| formula | system | functional | remark | result |
|---|---|---|---|---|
| aqueous [TiF(OH)(H$_{2}$O)$_{4}$]²⁺ ion | oct., spin mult. 1 | B3LYP-D4/C-PCM with 12 explicit outer waters | a structure keeps a stray imaginary mode | mean Ti–F bond distance 1.814 Å; mean bond length ⟨Ti–OH⟩ 1.746 Å; mean bond length ⟨Ti–O$_{w}$⟩ 2.084 Å; number of H-bonds donated by the solute to the outer waters 9; number of solute–outer water hydrogen bonds with the solute as acceptor 1 |
| [TiF$_{5}$(H$_{2}$O)]²⁻ in aqueous solution | S = 1/2 state in an octahedral environment | B3LYP-D4/C-PCM with 12 explicit outer waters | - | mean Ti–F bond distance 1.982 Å; mean bond length ⟨Ti–O$_{w}$⟩ 2.183 Å; number of H-bonds donated by the solute to the outer waters 2; number of solute–outer water hydrogen bonds with the solute as acceptor 9 |
| [TiOF(OH)$_{3}$]²⁻ in aqueous solution | square pyramidal, singlet | B3LYP-D4/C-PCM with 12 explicit outer waters | - | mean Ti–F bond distance 1.952 Å; d$_{avg}$(Ti=O) 1.687 Å; mean bond length ⟨Ti–OH⟩ 1.974 Å; number of H-bonds donated by the solute to the outer waters 2; number of solute–outer water hydrogen bonds with the solute as acceptor 8 |